Computed values

- Sr3CaS4 (P4/mmm, tetragonal): r2SCAN+rVV10 298 K rms displacement ⟨u_c²⟩^(1/2) of strontium atoms 0.090 Å, Sr RMS displacement ⊥ c at 298 K 0.087 Å, 298 K rms displacement ⟨u_c²⟩^(1/2) of calcium atoms 0.091 Å, Ca RMS displacement ⊥ c at 298 K 0.105 Å, 298 K rms displacement ⟨u_c²⟩^(1/2) of sulfur atoms 0.091 Å, S RMS displacement ⊥ c at 298 K 0.092 Å
- rhodium orthovanadate (RhVO4) (Cmcm, orthorhombic): r²SCAN Rh a-axis RMS displacement at 298 K 0.056 Å, b-axis RMS displacement of Rh at 298 K 0.060 Å, 298 K rms displacement ⟨u_c²⟩^(1/2) of rhodium atoms 0.053 Å, V a-axis RMS displacement at 298 K 0.057 Å, b-axis RMS displacement of V at 298 K 0.060 Å, 298 K rms displacement ⟨u_c²⟩^(1/2) of vanadium atoms 0.068 Å
- ScSiTe3 (P-31m, trigonal): r2SCAN+rVV10 298 K rms displacement ⟨u_c²⟩^(1/2) of scandium atoms 0.130 Å, Sc RMS displacement ⊥ c at 298 K 0.102 Å, 298 K rms displacement ⟨u_c²⟩^(1/2) of silicon atoms 0.120 Å, Si RMS displacement ⊥ c at 298 K 0.100 Å, 298 K rms displacement ⟨u_c²⟩^(1/2) of tellurium atoms 0.122 Å, Te RMS displacement ⊥ c at 298 K 0.104 Å
- DyTaO4 (P2/c): r²SCAN O a-axis RMS displacement at 298 K 0.074 Å, b-axis RMS displacement of O at 298 K 0.076 Å, 298 K rms displacement ⟨u_c²⟩^(1/2) of oxygen atoms 0.076 Å
- Zn2VO4 (Imma, orthorhombic): r2SCAN+U Zn a-axis RMS displacement at 298 K 0.082 Å, b-axis RMS displacement of Zn at 298 K 0.077 Å, 298 K rms displacement ⟨u_c²⟩^(1/2) of zinc atoms 0.083 Å, V a-axis RMS displacement at 298 K 0.067 Å, b-axis RMS displacement of V at 298 K 0.071 Å, 298 K rms displacement ⟨u_c²⟩^(1/2) of vanadium atoms 0.070 Å
- dicobalt boride (Co2B) (I4/mcm, tetragonal): r²SCAN 298 K rms displacement ⟨u_c²⟩^(1/2) of cobalt atoms 0.057 Å, Co RMS displacement ⊥ c at 298 K 0.059 Å, 298 K rms displacement ⟨u_c²⟩^(1/2) of boron atoms 0.091 Å, B RMS displacement ⊥ c at 298 K 0.068 Å
- TlAgI2 (I4/mcm, tetragonal): r2SCAN+rVV10 298 K rms displacement ⟨u_c²⟩^(1/2) of thallium atoms 0.177 Å, Tl RMS displacement ⊥ c at 298 K 0.206 Å, 298 K rms displacement ⟨u_c²⟩^(1/2) of silver atoms 0.163 Å, Ag RMS displacement ⊥ c at 298 K 0.232 Å, 298 K rms displacement ⟨u_c²⟩^(1/2) of iodine atoms 0.158 Å, I RMS displacement ⊥ c at 298 K 0.153 Å
- palladium phosphide sulfide (PdPS) (Pbcn, orthorhombic): r2SCAN+rVV10 S a-axis RMS displacement at 298 K 0.109 Å, b-axis RMS displacement of S at 298 K 0.073 Å, 298 K rms displacement ⟨u_c²⟩^(1/2) of sulfur atoms 0.072 Å
- Pb2Ti4O9F2 (C2/m, monoclinic): r²SCAN O a-axis RMS displacement at 298 K 0.088 Å, b-axis RMS displacement of O at 298 K 0.089 Å, 298 K rms displacement ⟨u_c²⟩^(1/2) of oxygen atoms 0.092 Å, F a-axis RMS displacement at 298 K 0.101 Å, b-axis RMS displacement of F at 298 K 0.103 Å, 298 K rms displacement ⟨u_c²⟩^(1/2) of fluorine atoms 0.100 Å
- LiBa2GaS4 (P21/m, monoclinic): r2SCAN+rVV10 Li a-axis RMS displacement at 298 K 0.123 Å, b-axis RMS displacement of Li at 298 K 0.136 Å, 298 K rms displacement ⟨u_c²⟩^(1/2) of lithium atoms 0.141 Å, Ba a-axis RMS displacement at 298 K 0.103 Å, b-axis RMS displacement of Ba at 298 K 0.141 Å, 298 K rms displacement ⟨u_c²⟩^(1/2) of barium atoms 0.090 Å
- KZn4SbO7 (P63mc, hexagonal): r²SCAN 298 K rms displacement ⟨u_c²⟩^(1/2) of oxygen atoms 0.096 Å, O RMS displacement ⊥ c at 298 K 0.093 Å
- SnSb4Te7 (P-3m1, trigonal): r2SCAN+rVV10 298 K rms displacement ⟨u_c²⟩^(1/2) of tin atoms 0.133 Å, Sn RMS displacement ⊥ c at 298 K 0.111 Å, 298 K rms displacement ⟨u_c²⟩^(1/2) of antimony atoms 0.145 Å, Sb RMS displacement ⊥ c at 298 K 0.115 Å, 298 K rms displacement ⟨u_c²⟩^(1/2) of tellurium atoms 0.116 Å, Te RMS displacement ⊥ c at 298 K 0.101 Å